With GGA-PBE, we obtain for SnPdSb2 (R3m, rhombohedral) a D(E) averaged from about 0.2 eV below to about 0.2 eV above EF of 0.401 states/eV per atom and a mean Fermi speed of 7.091 10⁵ m/s.
Calculations on PtHgAs (P4/nmm, tetragonal) (under 1.5 GPa pressure) with r2SCAN+SOC (remark: doubtful) yield a D(E) averaged from about 0.2 eV below to about 0.2 eV above EF of 0.450 states/eV per atom.
Calculations on LaPt2GeGa (Pmm2) (on the lattice of LaPt2GeSi) with LDA yield a D(E) averaged from about 0.2 eV below to about 0.2 eV above EF of 0.536 states/eV per atom.
With GGA-PBE, we obtain for TiNbVSi6 (P2) a D(E) averaged from about 0.2 eV below to about 0.2 eV above EF of 0.304 states/eV per atom.
With GGA-PBEsol, we obtain for Al2Ca (Fd-3m, cubic) (keeping the CaPd2 lattice) a D(E) averaged from about 0.2 eV below to about 0.2 eV above EF of 0.448 states/eV per atom.
With GGA-PBEsol, we obtain for Ni3Al4 (C2/m) (+1% uniaxial strain along [010]) a D(E) averaged from about 0.2 eV below to about 0.2 eV above EF of 0.502 states/eV per atom, a strain energy of 0.409 meV per atom and a σ_uniaxial (tensile > 0) of 0.969 GPa.
Calculations on a sheet of VCl3 (-1.2% biaxial strain in its plane) with GGA-PBE yield a D(E) averaged from about 0.2 eV below to about 0.2 eV above EF of 0.999 states/eV per atom, a near-EF spin polarization of 100 %, a highest spin magnetic moment among all atomic sites of 1.901 Bohr magnetons, a strain energy of 2.533 meV per atom and an average in-plane stress (tensile positive) of -0.300 N/m.
Calculations on PbSi3C3Sn (P3m1, trigonal) with GGA-PBE yield a D(E) averaged from about 0.2 eV below to about 0.2 eV above EF of 0.237 states/eV per atom.
With rev-vdW-DF2, we obtain for Al2NaAs2 (R-3m, rhombohedral) a D(E) averaged from about 0.2 eV below to about 0.2 eV above EF of 0.193 states/eV per atom, an intraband plasma frequency ωp (isotropic average) of 3.083 eV, a bare in-plane plasma frequency ωp,ab of 3.585 eV, a free-carrier plasma energy in the c direction of 1.671 eV, a directionally averaged resistivity–mean free path product of 35.25 10⁻¹⁶ Ω m² and an in-plane ρλ product of 26.13 10⁻¹⁶ Ω m².
Calculations on NiPtCo2Si4 (Pm, monoclinic) (under 3 GPa pressure) with GGA-PBE yield a D(E) averaged from about 0.2 eV below to about 0.2 eV above EF of 0.311 states/eV per atom.
Calculations on Ni2Ge (P63/mmc, hexagonal) (under 10 GPa pressure) with GGA-PBE (remark: doubtful: the average over energy may be far from the value at the Fermi level itself, and can even change the other way) yield a D(E) averaged from about 0.2 eV below to about 0.2 eV above EF of 0.592 states/eV per atom.
With GGA-PBEsol, we obtain for Ni4GeSi (P-6m2) a D(E) averaged from about 0.2 eV below to about 0.2 eV above EF of 0.566 states/eV per atom.
Calculations on SnSi2 (P6/mmm) with rev-vdW-DF2 yield a D(E) averaged from about 0.2 eV below to about 0.2 eV above EF of 0.565 states/eV per atom and a mean Fermi speed of 10.79 10⁵ m/s.
Calculations on PtNi3GeSi3 (Pm) (+1.2% biaxial strain in the (001) plane) with GGA-PBE yield a D(E) averaged from about 0.2 eV below to about 0.2 eV above EF of 0.298 states/eV per atom, a strain energy of 2.870 meV per atom and a mean in-plane stress σ∥ (positive = tensile) of 2.827 GPa.
With rSCAN, we obtain for Co2RhRu (P3m1, trigonal) a D(E) averaged from about 0.2 eV below to about 0.2 eV above EF of 0.996 states/eV per atom, a mean Fermi speed of 3.633 10⁵ m/s, a near-EF spin polarization of -19.08 % and a highest spin magnetic moment among all atomic sites of 1.924 Bohr magnetons.
With LDA, we obtain for ZrHf3N4 (Imm2, orthorhombic) a D(E) averaged from about 0.2 eV below to about 0.2 eV above EF of 0.251 states/eV per atom.
With PW91, we obtain for NbZrHfN3 (P3m1, trigonal) (uniaxially strained by +4.5% along [0001]) a D(E) averaged from about 0.2 eV below to about 0.2 eV above EF of 0.358 states/eV per atom and a σ_uniaxial (tensile > 0) of 13.03 GPa.
Calculations on In2Cu2AgNi (P-6m2, hexagonal) (under 4.5 GPa pressure) with GGA-PBE yield a D(E) averaged from about 0.2 eV below to about 0.2 eV above EF of 0.315 states/eV per atom.
Calculations on MoHfCl6 (P312, trigonal) (under 3 GPa pressure) with vdW-DF-C09 yield a D(E) averaged from about 0.2 eV below to about 0.2 eV above EF of 0.421 states/eV per atom, a near-EF spin polarization of -99.75 % and a highest spin magnetic moment among all atomic sites of 1.505 Bohr magnetons.
Calculations on Sn2Zn2C3 (R3m, rhombohedral) (keeping the Cd2Sn2C3 lattice) with GGA-PBE yield a D(E) averaged from about 0.2 eV below to about 0.2 eV above EF of 0.162 states/eV per atom.
Calculations on Au2PtNi (P-6m2, hexagonal) (keeping the PdPtAu2 lattice) with GGA-PBE yield a D(E) averaged from about 0.2 eV below to about 0.2 eV above EF of 1.083 states/eV per atom, a mean Fermi speed of 3.310 10⁵ m/s, a near-EF spin polarization of -57.19 % and a highest spin magnetic moment among all atomic sites of 0.501 Bohr magnetons.
With SCAN, we obtain for Al3Ba3SiGe2 (R32, rhombohedral) (biaxially strained by +4.5% in the (0001) plane, cell otherwise fixed) a D(E) averaged from about 0.2 eV below to about 0.2 eV above EF of 0.542 states/eV per atom.
Calculations on GaInPSb (P3m1, trigonal) (biaxially strained by +1.6% in the (0001) plane) with GGA-PBE yield a D(E) averaged from about 0.2 eV below to about 0.2 eV above EF of 0.157 states/eV per atom, a mean Fermi speed of 3.342 10⁵ m/s, a strain energy of 4.023 meV per atom and a mean in-plane stress σ∥ (positive = tensile) of 1.429 GPa.
With GGA-PBEsol, we obtain for a two-dimensional crystal of Sn4S5Te2Se a D(E) averaged from about 0.2 eV below to about 0.2 eV above EF of 0.171 states/eV per atom.